DFT results

| crystal | space group | system | method | result |
|---|---|---|---|---|
| Mn1 Ru3 Ti2 | P4/mmm, tetragonal | - | PET-OMat-S (machine-learned potential) | modulus of rigidity (Hill average) 91.10 GPa; Young's modulus (Voigt–Reuss–Hill average) 236.0 GPa; c11 319.2 GPa; c12 135.7 GPa; c13 124.5 GPa; c33 319.8 GPa |
| Al1 B2 Lu1 O6 | R-3, rhombohedral | - | SevenNet-0 (machine-learned potential) | modulus of rigidity (Hill average) 85.00 GPa; Young's modulus (Voigt–Reuss–Hill average) 217.7 GPa; c11 351.8 GPa; c12 120.0 GPa; c13 93.60 GPa; c33 217.2 GPa |
| CuCdAlSe3 | Cm | - | SevenNet-l3i5 (machine-learned potential) | modulus of rigidity (Hill average) 18.98 GPa; Young's modulus (Voigt–Reuss–Hill average) 51.19 GPa; Poisson's ratio (Hill) 0.348; longitudinal wave velocity of the polycrystalline aggregate 4.059 km/s; transverse acoustic velocity v_T in polycrystalline form 1.958 km/s; elastic Debye temperature θ_D 225.3 K |
| Ga1 Ge1 V4 | P4/mmm, tetragonal | - | PET-MAD-S 1.6 (machine-learned potential) | modulus of rigidity (Hill average) 69.78 GPa; Young's modulus (Voigt–Reuss–Hill average) 183.3 GPa; c11 214.9 GPa; c12 157.1 GPa; c13 115.5 GPa; c33 267.4 GPa |
| Gd2 Ni1 Zn3 | Pmm2, orthorhombic | - | MACE-MPA-0 (machine-learned potential) | modulus of rigidity (Hill average) 22.45 GPa; Young's modulus (Voigt–Reuss–Hill average) 59.98 GPa; Poisson's ratio (Hill) 0.336; longitudinal wave velocity of the polycrystalline aggregate 3.419 km/s; transverse acoustic velocity v_T in polycrystalline form 1.700 km/s; elastic Debye temperature θ_D 208.3 K |
| Fe3 Hf4 Rh1 | Pmmm, orthorhombic | - | SevenNet-l3i5 (machine-learned potential) | modulus of rigidity (Hill average) 35.68 GPa; Young's modulus (Voigt–Reuss–Hill average) 100.3 GPa; Poisson's ratio (Hill) 0.406; longitudinal wave velocity of the polycrystalline aggregate 4.212 km/s; transverse acoustic velocity v_T in polycrystalline form 1.673 km/s; elastic Debye temperature θ_D 223.8 K |
| Mg5 S1 Se1 Te3 | R3m, rhombohedral | - | PET-MAD-S 1.6 (machine-learned potential) | modulus of rigidity (Hill average) 15.26 GPa; Young's modulus (Voigt–Reuss–Hill average) 40.70 GPa; c11 64.84 GPa; c12 28.80 GPa; c13 26.49 GPa; c33 73.14 GPa |
| Co2 La6 Pd1 | P-31c, trigonal | - | MACE-MPA-0 (machine-learned potential) | modulus of rigidity (Hill average) 8.53 GPa; Young's modulus (Voigt–Reuss–Hill average) 22.98 GPa; maximum zone-centre vibrational frequency of the computational cell 141.3 cm^-1; energy per atom referenced to the P-31m-ordered phase with 67% unlike pairs -2.898 meV/atom; Poisson's ratio (Hill) 0.348; longitudinal wave velocity of the polycrystalline aggregate 2.493 km/s |
| Al1 Fe1 Mn2 Ta2 | Cmcm, orthorhombic | - | PET-OMat-S (machine-learned potential) | modulus of rigidity (Hill average) 80.04 GPa; Young's modulus (Voigt–Reuss–Hill average) 209.7 GPa; Poisson's ratio (Hill) 0.310; longitudinal wave velocity of the polycrystalline aggregate 5.083 km/s; transverse acoustic velocity v_T in polycrystalline form 2.666 km/s; elastic Debye temperature θ_D 371.6 K |
| Co2 Cr1 Mn5 Mo4 | C2/m, monoclinic | - | SevenNet-l3i5 (machine-learned potential) | modulus of rigidity (Hill average) 74.22 GPa; Young's modulus (Voigt–Reuss–Hill average) 195.3 GPa; Poisson's ratio (Hill) 0.316; longitudinal wave velocity of the polycrystalline aggregate 5.476 km/s; transverse acoustic velocity v_T in polycrystalline form 2.842 km/s; elastic Debye temperature θ_D 408.4 K |
| Ag1 Al5 Co4 | P4/mmm, tetragonal | - | MACE-MPA-0 (machine-learned potential) | modulus of rigidity (Hill average) 76.61 GPa; Young's modulus (Voigt–Reuss–Hill average) 198.5 GPa; c11 272.6 GPa; c12 110.1 GPa; c13 127.8 GPa; c33 193.2 GPa |
| K1 N2 V1 | Fd-3m, cubic | - | r2SCAN | modulus of rigidity (Hill average) 35.63 GPa; Young's modulus (Voigt–Reuss–Hill average) 96.76 GPa; c11 140.2 GPa; c12 100.0 GPa; c44 52.28 GPa |
| Cu2 Ga1 Mn1 | Fm-3m, cubic | input structure in space group I4/mmm | MACE-MPA-0 (machine-learned potential) | modulus of rigidity (Hill average) 33.84 GPa; Young's modulus (Voigt–Reuss–Hill average) 92.30 GPa; c11 123.8 GPa; c12 107.7 GPa; c44 78.41 GPa; total-energy difference E − E_Fm-3m 0.00 meV/atom |
| Cs2MgPb | Cmcm | - | MACE-MPA-0 (machine-learned potential) | modulus of rigidity (Hill average) 6.59 GPa; Young's modulus (Voigt–Reuss–Hill average) 16.66 GPa; Poisson's ratio (Hill) 0.263; longitudinal wave velocity of the polycrystalline aggregate 2.217 km/s; transverse acoustic velocity v_T in polycrystalline form 1.257 km/s; elastic Debye temperature θ_D 113.3 K |
| CrPtPd6 | P4/mmm | - | PET-OMat-S (machine-learned potential) | modulus of rigidity (Hill average) 60.40 GPa; Young's modulus (Voigt–Reuss–Hill average) 151.7 GPa; c11 187.1 GPa; c12 35.90 GPa; c13 79.94 GPa; c33 170.4 GPa |
| Ga4 Ge1 Sb2 Se1 | I-42m, tetragonal | - | PBEsol | modulus of rigidity (Hill average) 30.57 GPa; Young's modulus (Voigt–Reuss–Hill average) 76.97 GPa; c11 81.42 GPa; c12 39.92 GPa; c13 38.55 GPa; c33 82.36 GPa |
| VFe6Ni7 | P4/mmm | - | PET-OMat-S (machine-learned potential) | modulus of rigidity (Hill average) 83.46 GPa; Young's modulus (Voigt–Reuss–Hill average) 215.7 GPa; c11 324.1 GPa; c12 34.53 GPa; c13 141.3 GPa; c33 285.9 GPa |
| Co6 Fe1 W1 | I4/mmm, tetragonal | constrained to the WFeIr6 lattice | MACE-MPA-0 (machine-learned potential) | modulus of rigidity (Hill average) 52.74 GPa; Young's modulus (Voigt–Reuss–Hill average) 125.6 GPa; Poisson's ratio (Hill) 0.191; longitudinal wave velocity of the polycrystalline aggregate 4.032 km/s; transverse acoustic velocity v_T in polycrystalline form 2.492 km/s; elastic Debye temperature θ_D 335.6 K |
| Hg2 Pd1 Ta1 | P4/mmm, tetragonal | - | PET-OMat-S (machine-learned potential) | modulus of rigidity (Hill average) 32.27 GPa; Young's modulus (Voigt–Reuss–Hill average) 89.27 GPa; c11 151.0 GPa; c12 122.7 GPa; c13 114.4 GPa; c33 142.7 GPa |
| Ti5Al2CN2 | R-3m | - | MACE-MPA-0 (machine-learned potential) | modulus of rigidity (Hill average) 113.8 GPa; Young's modulus (Voigt–Reuss–Hill average) 277.0 GPa; c11 318.0 GPa; c12 89.71 GPa; c13 92.13 GPa; c33 283.0 GPa |
| Fe3Co4Ni5 | P4/mmm | - | MACE-MPA-0 (machine-learned potential) | modulus of rigidity (Hill average) 82.68 GPa; Young's modulus (Voigt–Reuss–Hill average) 215.8 GPa; c11 241.1 GPa; c12 159.5 GPa; c13 149.4 GPa; c33 263.4 GPa |
| MoMnCo6 | P-6m2 | - | MACE-MPA-0 (machine-learned potential) | modulus of rigidity (Hill average) 99.66 GPa; Young's modulus (Voigt–Reuss–Hill average) 252.5 GPa; c11 324.2 GPa; c12 117.4 GPa; c13 94.09 GPa; c33 365.2 GPa |
| C3H5NTe2 | P-1, triclinic | - | rVV10 | modulus of rigidity (Hill average) 4.62 GPa; Young's modulus (Voigt–Reuss–Hill average) 12.23 GPa; Poisson's ratio (Hill) 0.324 |
| Ge2 Ni1 Ru1 Sr1 | I-4m2, tetragonal | - | PET-OMat-S (machine-learned potential) | modulus of rigidity (Hill average) 46.15 GPa; Young's modulus (Voigt–Reuss–Hill average) 115.2 GPa; c11 153.8 GPa; c12 58.33 GPa; c13 55.12 GPa; c33 80.65 GPa |
| As1 Mg1 Sb1 Si1 | I2_12_12_1, orthorhombic | - | PET-MAD-S 1.6 (machine-learned potential) | modulus of rigidity (Hill average) 26.17 GPa; Young's modulus (Voigt–Reuss–Hill average) 67.29 GPa; Poisson's ratio (Hill) 0.286; longitudinal wave velocity of the polycrystalline aggregate 4.745 km/s; transverse acoustic velocity v_T in polycrystalline form 2.598 km/s; elastic Debye temperature θ_D 288.6 K |
| Br4 Cs2 I2 V1 | I4/mmm, tetragonal | - | SevenNet-l3i5 (machine-learned potential) | modulus of rigidity (Hill average) 2.94 GPa; Young's modulus (Voigt–Reuss–Hill average) 7.70 GPa; c11 11.26 GPa; c12 4.27 GPa; c13 5.10 GPa; c33 9.14 GPa |
| Rb5AgO2Te | P4/mmm | - | MACE-MPA-0 (machine-learned potential) | modulus of rigidity (Hill average) 8.79 GPa; Young's modulus (Voigt–Reuss–Hill average) 22.98 GPa; c11 34.37 GPa; c12 8.56 GPa; c13 12.73 GPa; c33 44.24 GPa |
| Co6 Cu1 Pd1 | Pmm2, orthorhombic | - | PET-OMat-S (machine-learned potential) | modulus of rigidity (Hill average) 75.97 GPa; Young's modulus (Voigt–Reuss–Hill average) 199.3 GPa; Poisson's ratio (Hill) 0.312; longitudinal wave velocity of the polycrystalline aggregate 5.447 km/s; transverse acoustic velocity v_T in polycrystalline form 2.848 km/s; elastic Debye temperature θ_D 419.0 K |
| Pt1 Zr3 | Cmcm, orthorhombic | - | PET-OMat-S (machine-learned potential) | modulus of rigidity (Hill average) 33.06 GPa; Young's modulus (Voigt–Reuss–Hill average) 90.44 GPa; Poisson's ratio (Hill) 0.368; longitudinal wave velocity of the polycrystalline aggregate 4.167 km/s; transverse acoustic velocity v_T in polycrystalline form 1.906 km/s; elastic Debye temperature θ_D 230.4 K |
| Ca2 Ge1 Zn1 | Fm-3m, cubic | - | PET-OMat-S (machine-learned potential) | modulus of rigidity (Hill average) 29.85 GPa; Young's modulus (Voigt–Reuss–Hill average) 70.60 GPa; c11 71.37 GPa; c12 19.91 GPa; c44 32.97 GPa; Poisson's ratio (Hill) 0.182 |
| ordered Pt2Ge0.5Si0.5 | P4/mmm, tetragonal | - | PET-OMat-S (machine-learned potential) | modulus of rigidity (Hill average) 56.26 GPa; Young's modulus (Voigt–Reuss–Hill average) 153.0 GPa; c11 253.9 GPa; c12 193.1 GPa; c13 136.9 GPa; c33 219.3 GPa |
| Al5 Ni1 Ru4 | C2/m, monoclinic | - | SevenNet-l3i5 (machine-learned potential) | modulus of rigidity (Hill average) 67.98 GPa; Young's modulus (Voigt–Reuss–Hill average) 184.1 GPa; Poisson's ratio (Hill) 0.354; longitudinal wave velocity of the polycrystalline aggregate 6.345 km/s; transverse acoustic velocity v_T in polycrystalline form 3.014 km/s; elastic Debye temperature θ_D 426.4 K |